DFT results

Within r2SCAN+rVV10, PuHCl$_4$ (space group P-1) is found to have a magnetization M of 0.8 μB/atom.
Within r2SCAN meta-GGA, AcPtSn2 (space group Cmcm) is found to have a Bader volume averaged over Ac sites of 27.1 Å^3, a Bader volume averaged over Pt sites of 26.7 Å^3 and a Bader volume averaged over Sn sites of 26.2 Å^3.
Within r2SCAN meta-GGA, GaMgSb (space group Pnma) is found to have an unscreened plasma frequency of 1.34 eV, a r.m.s. Fermi speed of 4.69 ×10⁵ m/s, a product of electrical resistivity ρ and carrier mean free path λ of 140 ×10⁻¹⁶ Ω m², an ω$_p$,min of 1.19 eV, a ħω_p (max) of 1.58 eV and a ρ$_{0λ}$ along the best axis of 104 ×10⁻¹⁶ Ω m².
Within r2SCAN+rVV10, TiTe2 (space group R-3m) (remark: metallic, and in good metals electrons carry most of the heat) is found to have an electronic part of the thermal conductivity (WF law, r2SCAN, 300 K) of 8.1 W/mK, a K/G of 1.91, a speed of sound (longitudinal) of 2.83 km/s, a transverse sound velocity of 1.57 km/s, an average acoustic velocity of 1.75 km/s, a Θ$_D$ of 171 K and a lower limit of lattice thermal conductivity of 0.36 W/mK.